Computed values

PtCu5Sn6 (C2/m) was studied in MACE-MPA-0 (machine-learned potential), where its lowest optical phonon at the zone centre (negative if imaginary) equals 46.18 cm⁻¹. WMoS4 (P-6m2) (pressure: 3 GPa) was studied in PBE+D3(BJ), where its lowest optical phonon at the zone centre (negative if imaginary) equals 42.62 cm⁻¹, its mean electronic relative permittivity equals 12.90 and its long-wavelength refractive index (mean over directions) equals 3.592. Mg5ZnSe6 (Cmmm) was studied in GGA-PBE, where its lowest optical phonon at the zone centre (negative if imaginary) equals -36.85 cm⁻¹. Within PET-MAD-S 1.6+D3(BJ) (machine-learned potential), SiH (P-3m1) (-1% isotropic strain within the (0001) plane) is found to have a lowest optical phonon at the zone centre (negative if imaginary) of 402.5 cm⁻¹. Within PET-OMAD-S (machine-learned potential), Pt2NI (P-4m2) (remark: doubtful: it relaxed to a cell whose proportions differ from the given one's by over 8%) is found to have a lowest optical phonon at the zone centre (negative if imaginary) of 75.94 cm⁻¹. hcp Ti (-1% isotropic strain within the (0001) plane) was studied in GFN1-xTB (tight binding), where its lowest optical phonon at the zone centre (negative if imaginary) equals 150.6 cm⁻¹. CdZnO2 (R3m) (-1% isotropic strain within the (11-20) plane) was studied in PBE+D4, where its lowest optical phonon at the zone centre (negative if imaginary) equals 50.82 cm⁻¹. Within MACE-MPA-0 (machine-learned potential), La2GaScO6 (R-3) is found to have a lowest optical phonon at the zone centre (negative if imaginary) of 23.05 cm⁻¹. Within GGA-PBEsol, LuGaO3 (P63/mmc) (+1% (0001) biaxial strain, out-of-plane dimension fixed) is found to have a lowest optical phonon at the zone centre (negative if imaginary) of 64.07 cm⁻¹. Within EAM (force field), Fe2CoPt (Pmm2) (remark: doubtful: it relaxed to a cell whose proportions differ from the given one's by over 8%) is found to have a lowest optical phonon at the zone centre (negative if imaginary) of 82.82 cm⁻¹. Within GGA-PBE, Cd2SeTe (P3m1) (+1.5% isotropic strain within the (0001) plane) is found to have a lowest optical phonon at the zone centre (negative if imaginary) of 30.18 cm⁻¹. Within GGA-PBEsol, Ba2CuTeSe6 (I4/m) is found to have a lowest optical phonon at the zone centre (negative if imaginary) of -37.65 cm⁻¹. Within PET-OMat-S (machine-learned potential), Ga7P2As5 (R3m) is found to have a lowest optical phonon at the zone centre (negative if imaginary) of 34.56 cm⁻¹. Within SevenNet-0 (machine-learned potential), B2 AuZn (Pm-3m) (-2.4% isotropic strain within the (001) plane) is found to have a lowest optical phonon at the zone centre (negative if imaginary) of 95.97 cm⁻¹. LaBO3 (Pnma) (at 6 GPa) was studied in SevenNet-0 (machine-learned potential), where its lowest optical phonon at the zone centre (negative if imaginary) equals 97.22 cm⁻¹. LaBiS3 (P3m1) was studied in PET-OMat-S (machine-learned potential), where its lowest optical phonon at the zone centre (negative if imaginary) equals 50.56 cm⁻¹. 2H-WSe2 (P63/mmc) was studied in DFT-LDA, where its lowest optical phonon at the zone centre (negative if imaginary) equals 28.36 cm⁻¹. HfSn2GeO8 (Cm) was studied in SevenNet-0 (machine-learned potential), where its lowest optical phonon at the zone centre (negative if imaginary) equals 65.83 cm⁻¹. Within GGA-PBE, Sc2YN3 (P-3m1) is found to have a lowest optical phonon at the zone centre (negative if imaginary) of 143.8 cm⁻¹. RuS2 (Pa-3) (on the lattice of RuSe2) was studied in PET-OMat-S (machine-learned potential), where its lowest optical phonon at the zone centre (negative if imaginary) equals 121.2 cm⁻¹. Ca2TiSnO6 (P4/mmm) was studied in GGA-PBEsol, where its lowest optical phonon at the zone centre (negative if imaginary) equals -157.7 cm⁻¹. Within DFT-LDA, CdHgS2 (P-4m2) is found to have a lowest optical phonon at the zone centre (negative if imaginary) of 33.71 cm⁻¹. Zn5SSe2Te2 (R3m) was studied in Stillinger-Weber (force field), where its lowest optical phonon at the zone centre (negative if imaginary) equals 42.47 cm⁻¹. Ni3Al4 (Cm) was studied in MACE-MPA-0 (machine-learned potential), where its lowest optical phonon at the zone centre (negative if imaginary) equals 104.5 cm⁻¹. Al3PAs2 (I-4m2) was studied in optB88-vdW, where its lowest optical phonon at the zone centre (negative if imaginary) equals 95.86 cm⁻¹. Within rigid-ion Morse (force field), cubic BaZrO3 (Pm-3m) (+2.4% [111] uniaxial strain) is found to have a lowest optical phonon at the zone centre (negative if imaginary) of 121.8 cm⁻¹. Within GGA-PBEsol, ZnGeN2 (R3m) is found to have a lowest optical phonon at the zone centre (negative if imaginary) of 120.1 cm⁻¹. B2PN (P-4m2) was studied in PET-OMat-S (machine-learned potential), where its lowest optical phonon at the zone centre (negative if imaginary) equals 399.2 cm⁻¹. Within GGA-PBE, cubic ReO3 is found to have a lowest optical phonon at the zone centre (negative if imaginary) of 348.6 cm⁻¹. CsTlHfF6 (P3m1) was studied in GGA-PBEsol, where its lowest optical phonon at the zone centre (negative if imaginary) equals 20.83 cm⁻¹ and its mean electronic relative permittivity equals 2.634. Within PBE+D3(BJ), Al2SeS (P-6m2) (-3.6% isotropic strain within the (0001) plane) is found to have a lowest optical phonon at the zone centre (negative if imaginary) of 25.78 cm⁻¹ and a mean electronic relative permittivity of 6.802. Within DFT-LDA, 1T-PtTe2 is found to have a lowest optical phonon at the zone centre (negative if imaginary) of 108.6 cm⁻¹.